perovskite-type CaHfO₃, (001)-oriented film under +2% biaxial strain, space group P21/m; PBEsol (remark: not checked against measurements); strain energy relative to the unstrained cell: 53.4 meV per formula unit; ⟨σ_∥⟩ (tension positive): 6.6 GPa
cubic In₂O₃, point defect N_O, charge +3, spin 1, about C1 symmetry, nucleus: In with 5 O at 2.06 to 2.37 Å and 1 N at 2.32 Å, 2.32 Å from the atom with the most spin; HSE06 (remark: the isotropic part lacks core polarization); A_iso(¹¹⁵In): -35.6 MHz; ¹¹⁵In dipolar hyperfine coupling T (A∥ = A_iso + 2T): 5.53 MHz
amorphous In-Ga-Zn oxide (In:Ga:Zn = 1:3:6), O atom (neighbours Ga at 1.84 Å (which has 4 O), Zn at 1.93 Å (4 O), Zn at 1.97 Å (4 O), Zn at 2.39 Å (5 O)), defect-free, quenched sample 1, 1 eV broadening, energy scale calibrated to ZnO's measured peak; LAK with a full core hole on r2SCAN geometries (remark: not checked against measurements; a learned potential made the glass); O K-edge XANES peak height (absolute cross section, peak 1 of 3): 1.20 Mb; O K-edge XAS peak cross-section (peak 2 of 3): 0.51 Mb; peak absorption cross section σ_peak at the oxygen K edge (3rd peak out of 3): 0.48 Mb
asymmetric 48.6° grain boundary (2 -5 0)/(-14 -1 8) (Σ87) in fcc Rh; r2SCAN + Landauer transport (remark: this method missed its lab check); area-specific resistance: 0.437 fΩ m²; R̄: 50.7 %; ballistic Landauer conductance per unit area: 1.160 ×10¹⁵ S/m²
5-atom Ru nucleus on an Ir(111) substrate, no reaction with the surface; PBEsol (remark: the same calculation in r2SCAN+rVV10 missed its lab check); energy of the heaped or upright form less the flat-lying form: 0.49 eV
amorphous InGaZnO_x (In/Ga/Zn molar ratio 1/3/2), O atom (bonded to 1 Ga and 2 Zn at 1.80 to 1.94 Å) (the lower in coupling of 2 such), pristine, quenched model 4; r2SCAN with semicore states (remark: such values missed their lab check; a learned potential made the glass); ¹⁷O quadrupole coupling constant (C_Q): 5.10 MHz
TiAl₃ (I4/mmm, #139), Clᵢ migration; r2SCAN+rVV10 on rescaled r2SCAN geometries (remark: not checked against measurements); activation barrier for 3D migration neglecting zero-point vibrational energy: 0.56 eV; 3D diffusion barrier with r2SCAN zero-point correction: 0.54 eV
amorphous SiO2, reaction Si-O + HBr → Si-Br + H-O of one molecule with one Si-O bond, at one 1.61 Å bond picked as typical, with the attacked Si bonded to 4 O, and the leaving O to 2 Si at an angle of 158° to the bond; r2SCAN on r2SCAN+rVV10 geometries (remark: the same calculation in r2SCAN+rVV10 missed its lab check on reaction energies; a learned potential made the glass); ΔE_r with respect to the isolated gas molecule and the empty glass host (exothermic if < 0): 1.56 eV
ion-pair production in the gas phase (e + TiF₂(OH)₂ → TiF(OH)₂⁺ + F⁻ + e); CCSD(T)//ωB97X-D3(BJ) (remark: not checked against measurements); thermochemical reaction threshold ΔE(0 K): 10.41 eV
unimolecular decomposition of SbO₂Br(g) to SbO₂(g) and Br(g); B2GP-PLYP-D3(BJ)//ωB97X-D3(BJ) (remark: not checked against measurements); BDE at 0 K: 2.14 eV
SF4 adsorbed on bare Si(100), with buckled dimers (p(2×2)), coverage 0.85 per nm², intact; HSE06-D3//r2SCAN+rVV10 (remark: the same calculation in r2SCAN+rVV10 missed its lab check; at best metastable, as a reacted form is lower in r2SCAN+rVV10); E_ad (negative values indicate attraction to the surface): -0.59 eV
CuAu-ordered GaAlAs₂ (P-4m2, #115), point defect Li_Al, ordered compound, μ_i set to the pure elements; HSE06 (remark: not checked against measurements); formation energy (E_F = E_g/2): 1.32 eV; lowest-formation-energy charge state at midgap: -2 e; formation energy at the VBM for charge state 0: 2.52 eV; formation energy at the VBM for charge state -1: 2.67 eV; formation energy at the VBM for charge state -2: 3.17 eV
gas-phase DEA channel Ag(O₂CH) + e⁻ → Ag⁻ + O₂CH; PBE0-D3(BJ)//ωB97X-D3(BJ) (remark: not checked against measurements); thermochemical reaction threshold ΔE(0 K): 1.75 eV
amorphous In-Zn oxide (In:Zn = 2:1), In atom (neighbours O at 2.05, 2.15, 2.17 and 2.24 Å; H at 1.92 Å; nearest metal In at 3.11 Å; 1.92 Å from the defect) at an O vacancy holding one H (charge -1; as H on metal; the missing O was bonded to 3 In; nearest metals In at 2.0 Å, In at 2.0 Å, In at 2.2 Å, In at 3.3 Å and In at 3.8 Å); r2SCAN (remark: not checked against measurements; a learned potential made the glass; the structure isn't a minimum in HSE06; it may ionize in a larger cell; metals trap two of the electrons, and in HSE06 such forms are almost never as stable as charge +1; includes a lasting rearrangement of the glass; without the cell's charged background, about 0.2 eV higher per unit of positive charge; with the core hole its sign may differ); initial-state indium 1s core-electron binding energy minus its mean value in the film without defects: 0.34 eV; initial-state In 1s core-level binding energy shift relative to the same atom in the defect-free structure: 0.47 eV
amorphous InGaZnO_x (In/Ga/Zn molar ratio 1/1/2), nearest metal to an H on metal at an O vacancy holding one H (charge +1); HSE06 on r2SCAN geometries (remark: such values missed their lab check; a learned potential made the glass; some sites include a lasting rearrangement of the glass); absolute ⁷¹Ga C_Q (highest of 5 sites where that metal is Ga): 18.7 MHz; standard deviation (1σ) of the magnitude of the ⁷¹Ga quadrupolar coupling constant C_Q over 5 sites where that atom is Ga: 2.4 MHz
Cu segregant at the Ta-terminated Rh(111)/WC-type TaN(0001) coincidence interface, solute on an Rh site, 3.3 Å from the interface, 1.00 nm²/solute, 16:13 matched surface cells, rotated 13.9°, TaN strained by 1.5%/1.5%; r2SCAN (remark: not checked against measurements; an idealized interface, with no sites tried inside the TaN); segregation energy ΔE_seg from a bulk Rh substitutional site (negative if bound): -0.13 eV
monoclinic P21/c ZrO₂ co-doped with Mg (3.12%) and Ta (6.25%) on the cation sublattice, fully relaxed, single Zr₂₉Ta₂MgO₆₄ SQS; r2SCAN+rVV10; mean static relative permittivity at constant strain: 20.2; minimum principal value of the static relative permittivity tensor at fixed strain: 16.4; middle eigenvalue of the static dielectric tensor at fixed strain: 21.2; maximum principal static dielectric constant, strain-clamped: 22.9
gas-phase EI fragmentation pathway ReCl₂ + e⁻ → ReCl + Cl⁺ + 2e⁻; ωB97M-V//ωB97X-D3(BJ) (remark: not checked against measurements; a ground state's spin is unsure); thermochemical reaction threshold ΔE(0 K): 17.24 eV
Si(OEt)4 adsorbed on Ru(0001), with a quarter layer of O in hcp hollows (2×2), adsorbed as the whole molecule, 0.99 per square nanometre; rev-vdW-DF2; d_min(O_ads-Ru_surf): 2.47 Å
gaseous Hnacnac, name: N,N'-dimethyl-2,4-pentanediimine (enamine); ωB97X-D3(BJ); lowest net Hirshfeld charge on any CH₃ fragment: 0.06 e; Hirshfeld charge of the most positive CH₃ group: 0.10 e; Hirshfeld charge on each C atom that bears no H: 0.06 e; net Hirshfeld charge on the NH fragment: -0.02 e; net Hirshfeld charge on the CH fragment: -0.12 e; q_Hirshfeld of the N atom not bonded to H: -0.21 e
amorphous InGaZnO_x (In/Ga/Zn molar ratio 3/1/1), O atom (bonded to 4 In; 3.53 Å from the defect) at interstitial H (charge +1; as a hydroxyl; nearest metals In at 2.6 Å, In at 2.7 Å, Zn at 2.9 Å, In at 2.9 Å and In at 3.1 Å); LAK on r2SCAN geometries (remark: such values missed their lab check; a learned potential made the glass; the sign means little, as η is near 1); ¹⁷O quadrupole coupling constant (C_Q): -2.32 MHz
cubic BP, point defect Sb_B, [defect] = 1×10²⁰ cm⁻³, q = +2, ignoring scattering from mobile carriers; PBEsol (partly with r2SCAN force constants) + T-matrix and Boltzmann transport (remark: the same calculation in r2SCAN missed its lab check on dopants that give free carriers; from a small supercell, whose images affect the defect strongly); average inverse relaxation time for phonon-defect scattering at 1.5 THz (mass term only): 0.61 ns⁻¹; average inverse relaxation time for phonon-defect scattering at 2 THz (mass term only): 2.4 ns⁻¹; average inverse relaxation time for phonon-defect scattering at 3 THz (mass term only): 28 ns⁻¹; average inverse relaxation time for phonon-defect scattering at 4 THz (mass term only): 400 ns⁻¹; average inverse relaxation time for phonon-defect scattering at 6 THz (mass term only): 94 ns⁻¹; average inverse relaxation time for phonon-defect scattering at 8 THz (mass term only): 70 ns⁻¹
amorphous Ga-Zn oxide (Ga:Zn = 1:2), O atom (bonded to 4 Zn; 3.01 Å from the defect) at an O vacancy (charge +2; the missing O was bonded to 4 Zn; nearest metals Zn at 2.1 Å, Zn at 2.4 Å, Zn at 2.5 Å, Zn at 2.9 Å and Ga at 3.0 Å); HSE06 on r2SCAN geometries (remark: such values missed their lab check; a learned potential made the glass; includes a lasting rearrangement of the glass); ¹⁷O quadrupole coupling constant (C_Q): 3.13 MHz
elementary step Ti(CH₃)Cl₃* + H* → TiCl₃* + CH₄* on C49-phase TiSi₂(021) with Si termination (axis order a < c < b); harmonic transition-state theory on rev-vdW-DF2 (remark: this method missed its lab check on barriers; a lower minimum lies just before the saddle; DFT didn't follow the whole path); log10 of the forward rate coefficient in s⁻¹ per surface site at 200 °C, for unit coverages of the reactants: 9.1; log10 of the forward rate coefficient in s⁻¹ per surface site at 300 °C, for unit coverages of the reactants: 9.5; log10 of the forward rate coefficient in s⁻¹ per surface site at 400 °C, for unit coverages of the reactants: 9.7
a-InGaZnO₄ (low density, 5.53 g/cc), Ga atom (neighbours O at 1.76, 1.86, 1.90 and 2.13 Å; nearest metal Zn at 2.76 Å; 2.57 Å from the defect) at an O vacancy (charge +2; the missing O was bonded to 1 In and 2 Ga; nearest metals In at 2.1 Å, Ga at 2.6 Å, Ga at 2.6 Å, In at 3.3 Å and Zn at 3.4 Å); r2SCAN ΔSCF (remark: not checked against measurements; a learned potential made the glass; without the cell's charged background, about 0.2 eV higher per unit of positive charge); Ga 2p chemical shift in binding energy, referenced to the average of all Ga sites in the defect-free film: 0.83 eV
aqueous-phase reaction of F⁻ with Si(SiH₃)₂(OH)-SiH₃ (Si cluster model) that breaks the Si-Si bond, with 2 extra explicit water molecules and 1 M etchant, via an associative route; ωB97M-V/SMD//B3LYP-D4 (remark: this method missed its lab check; the change with temperature is unreliable); Δ‡G at 80 °C (greatest increase from the reactants or any preceding local minimum): 54.2 kJ mol⁻¹; lg(k/s⁻¹) per bond from Eyring theory at 80 °C and c(etchant) = 1 mol/L: 4.9
gas-phase ion-pair formation e⁻ + Si(NMe2)(OH) → Si(NMe2)⁺ + OH⁻ + e⁻; r2SCAN-D4//ωB97X-D3(BJ) (remark: not checked against measurements); thermochemical reaction threshold ΔE(0 K): 9.93 eV
rutile cell of 8 TiO₂ formula units with 1 Ti replaced with Zn and 2 H inserted interstitially, lowest-energy config. found, stress = 0, SG Cm, ideal rutile axes, a ≤ b; PBEsol on r2SCAN+rVV10 geometries (remark: this method missed its lab check); ion-clamped dielectric constant in the a direction: 6.30; bb component of the electronic dielectric tensor: 6.35; ε_∞ (E ∥ c): 7.37
Ni (Fm-3m, #225), solute element Cd at the (111)-oriented free surface, substitutional Cd in the topmost Ni layer at the base of a close-packed step (type B, triangular microfacet), Cd–Cd spacing 7.3 Å along the step, unreconstructed vicinal (332) with 11.3 Å terraces; r2SCAN+rVV10 on rescaled PBEsol geometries; Cd magnetic moment: 0.0 μB
B2 NiAl (Pm-3m, #221), point defect Cd_Al; RPBE (remark: not checked against measurements); isotropic elastic dipole (positive for lattice expansion): 6.6 eV
aqueous conversion of [Cu(C3H4N2)(H2O)3]⁺ (roughly seesaw, singlet, ligand bound by 1 ring N, protonated at ring N) to [Cu(C3H4N2)(H2O)2]⁺ (T-shaped, singlet, ligand bound by 1 ring N, protonated at ring N), balanced by liquid water; ligand, in any protonation state: pyrazole; LC-ωPBE-D3(BJ)/SMD//B3LYP-D4 with no outer waters (remark: not checked against measurements); ΔG°(25 °C): -12.0 kJ mol⁻¹
clean W(110), reaction [O]* + MoCl5 → Cl* + [O]MoCl4 at a full inhibitor layer of butanoic acid (bound by nPrCOOH → C4H7O* + O* + ½ H2; 4.0 per nm²), 1.48 nm² of surface per supercell; optB88-vdW//r2SCAN+rVV10 (remark: not checked against measurements); overall reaction energy, separated reactants to separated products: 0.67 eV